First-principles data

Crystal & Space group & Case & Method & Remark & Result & experiment \\
\hline
C$_{5}$Ti$_{4}$W & R-3m & - & DFT-PBEsol & - & average DOS within approximately ±0.2 eV of the Fermi level 0.252 states/eV per atom & - \\
Bi$_{2}$GeSb$_{2}$Se$_{8}$Sn & P2 & - & DFT-PBE & - & mean radius of the first coordination shell around the selenium site 2.941 Å & - \\
cubic calcium titanium trioxide & - & - & DFT-PBE & doubtful & directionally averaged hole effective mass (harmonic mean) 1.184 mₑ & - \\
AlFe$_{3}$Ge & Pm-3m & - & DFT-PBE & - & theoretical bandgap energy 0.00 eV & - \\
Fe (elemental iron) & Im-3m & -0.8% biaxial strain in the (001) plane & DFT (LDA) & - & net spin moment 1.97 μ_B/atom & unstrained Fe (bcc, Im-3m): saturation moment per atom 2.2 μB (0 K) \\
cubic caesium lead fluoride & Pm-3m & - & DFT-PBEsol & - & bulk elastic modulus 45 GPa & - \\
F$_{5}$KMnPt & Imma & - & PBE+U & - & lattice parameter a 6.463 Å; unit-cell edge length b 7.596 Å; lattice parameter c 10.79 Å & - \\
MoS$_{3}$SeW & - & 2D form & DFT (r2SCAN) & - & average in-plane Young's modulus Y$_{2D}$ 132.5 N/m & - \\
zinc-blende gallium monoarsenide & F-43m & - & GFN1-xTB (tight binding) & - & bulk elastic modulus 56 GPa & bulk modulus 75.5 GPa (300 K, adiabatic) \\
C$_{6}$GeSi$_{7}$ & Imm2 & - & PET-OMat-S (machine-learned potential) & without LO-TO splitting & top zone-centre optical mode 852 1/cm & - \\
BiLi$_{2}$NbO$_{6}$ & R3 & +2% biaxial strain in the (0001) plane & DFT-PBEsol & - & lattice strain perpendicular to the (0001) planes 0.118 % & - \\
AlCu & R-3m & - & DFT (r2SCAN) & - & mass per unit volume 5.647 g/cm³; average nearest-neighbor distance ⟨d$_{NN}$⟩ 2.587 Å; lattice parameter a 2.740 Å; lattice parameter c 12.28 Å; closest interatomic contact involving copper 2.587 Å & AlCu (body-centered orthorhombic): density 5.13 g/cm³ \\
CoGe$_{2}$PtSi$_{2}$ & R-3m & - & revTPSS & doubtful: it includes the strain energy of another functional's geometry & formation energy -0.36 eV/atom & - \\
GeMg$_{2}$O$_{6}$Si & R3 & - & DFT-PBEsol & - & frequency of the lowest Γ-point optical mode (negative values denote imaginary frequencies) 240.0 1/cm & - \\
Au2Na & Fd-3m & on the lattice of Au2Pb & DFT-PBEsol & - & theoretical bandgap energy 0.00 eV & - \\
B$_{2}$Ga$_{2}$InP$_{5}$ & I-4m2 & - & PBE0 & - & theoretical smallest valence-to-conduction band gap at the same k-point 1.890 eV & - \\